First-principles data

crystal; system; theory; remark; energy of the heaped or upright form less the flat-lying form [eV]
Zn5/Ru(0001); no chemical reaction with the support; r2SCAN+rVV10; "this method missed its lab check; a larger cell may hold a lower, longer shape; the program warned about an electronic state"; 0.70
a 4-atom Ni cluster on hydroxylated α-Al2O3(0001), with 15.3 bridging OH per nm²; unreacted with the surface; HSE06+D3(BJ)//r2SCAN+rVV10; "the same calculation in r2SCAN+rVV10 missed its lab check; may include a change of the surface itself; the program warned about an electronic state; the flat form isn't level"; -0.10
tantalum cluster (n = 4) on a monolayer MoS2 support; no chemical reaction with the support; PBEsol; "the same calculation in r2SCAN+rVV10 missed its lab check; rests on an intact structure that is metastable against reacting with the surface"; -1.24
a 6-atom Cu cluster on monolayer WSe2; unreacted with the surface; HSE06+D3(BJ)//r2SCAN+rVV10; the same calculation in r2SCAN+rVV10 missed its lab check; -0.14
cluster of 4 Pd atoms on Si(111) with each top Si atom bonded to one CH3; no chemical reaction with the support; HSE06+D3(BJ)//r2SCAN+rVV10; "the same calculation in r2SCAN+rVV10 missed its lab check; a much lower form may have been missed; rests on an intact structure that is metastable against reacting with the surface; the flat form isn't level"; -1.21
4-atom W cluster on TiN(111), with a full layer of O in the places of the next N, and H on one O in three; no chemical reaction with the support; RPBE; "the same calculation in r2SCAN+rVV10 missed its lab check; a much lower form may have been missed; rests on an intact structure that is metastable against reacting with the surface; the flat form may be barely stable, or a saddle; an idealized termination"; -4.66
In_4/MgO(100) (clean surface); no chemical reaction with the support; PBEsol; the same calculation in r2SCAN+rVV10 missed its lab check; 0.98
Rh5/Mo(110); no chemical reaction with the support; r2SCAN+rVV10; this method missed its lab check; 2.73
a 4-atom Ru cluster on α-cristobalite SiO2(101) with 4.9 single silanols per nm²; unreacted with the surface; rev-vdW-DF2; "the same calculation in r2SCAN+rVV10 missed its lab check; rests on an intact structure that is metastable against reacting with the surface; the flat form isn't level"; -0.44
Ru_4 cluster on the clean Ta-terminated θ-TaN(0001) surface; no chemical reaction with the support; PBEsol; "the same calculation in r2SCAN+rVV10 missed its lab check; a larger cell may hold a lower, longer shape"; 3.19
Ta6/Cu(100); no chemical reaction with the support; PBEsol; "the same calculation in r2SCAN+rVV10 missed its lab check; a larger cell may hold a lower, longer shape; rests on an intact structure that is metastable against reacting with the surface"; 0.23
W_6/ZnO(10-10) (wurtzite, bare surface); no chemical reaction with the support; r2SCAN+rVV10; "this method missed its lab check; a larger cell may hold a lower, longer shape; rests on an intact structure that is metastable against reacting with the surface; the flat form isn't level"; -0.76
6-atom Ag cluster on the bare m-HfO2(-111) surface; no chemical reaction with the support; r2SCAN+rVV10; "this method missed its lab check; the flat form isn't level"; -0.05
Pt_4 on clean β-Si3N4(0001); no chemical reaction with the support; rev-vdW-DF2; "the same calculation in r2SCAN+rVV10 missed its lab check; the surface is metastable, as it has a lower form"; 0.63
W6/Rh(111); no chemical reaction with the support; r2SCAN+rVV10; "this method missed its lab check; a larger cell may hold a lower, longer shape; the program warned about an electronic state; the slab's magnetism may be an artefact"; 0.59
a 4-atom Sn cluster on bare AlN(10-10); unreacted with the surface; PBEsol; the same calculation in r2SCAN+rVV10 missed its lab check; 0.90